Computed values

ordered K0.5Na0.5MgBi [P4mm]
functional: GGA-PBEsol
computed band gap: 0.22 eV

Rb4AuCl3 [Cmmm], on the lattice of Rb4AuBr3
functional: HSE06
computed band gap: 3.87 eV

ordered Al0.5Ga0.5Sb0.25As0.75 [Pmm2], +0.75% biaxial strain in the (001) plane
functional: r²SCAN-L
computed band gap: 0.76 eV

Si2N2O [Cc]
functional: DD-r²SCANH
computed band gap: 8.15 eV

2H-ZnSe
functional: LDA
computed band gap: 1.09 eV
measured: band gap 2.8 eV (wurtzite, 0 K, direct)

ordered K1.5Na0.5Te2O5 [Pm]
functional: SG4
computed band gap: 1.92 eV

MgLaAg2Cu2 [P-3m1], on the lattice of MgLaAg2Zn2
functional: HSE06
computed band gap: 0.00 eV

MAX-phase Ti2AlN, +3.38% shear strain between [0001] and [11-20]
functional: r²SCAN
computed band gap: 0.00 eV
measured: unstrained Ti2AlN (MAX phase, P63/mmc): band gap 0 eV (a metal, no gap)

ordered AlSe0.5S0.5 [R3m], on the lattice of Ga2SeS
functional: HSE06+D3(BJ)
computed band gap: 1.86 eV

Ba4Zn [I4/mmm]
functional: r²SCAN
computed band gap: 0.00 eV

ZrGeO4 [Cmmm], -0.75% uniaxial strain along [100]
functional: DD-r²SCANH
computed band gap: 3.81 eV

Li2SiS3 [Cmc2_1]
functional: evGW0@PBEsol
computed band gap: 4.96 eV

BaZnBiF [P4/nmm]
functional: PBEsol+D3
computed band gap: 0.00 eV

TiWVC3 [P3m1], +1% biaxial strain in the (10-10) plane, other dimensions held
functional: rev-vdW-DF2
computed band gap: 0.00 eV

LaCu4Ag2 [I4/mmm]
functional: HSEsol+SOC
computed band gap: 0.00 eV

TaGe [I4_1md]
functional: HSE12s
computed band gap: 0.00 eV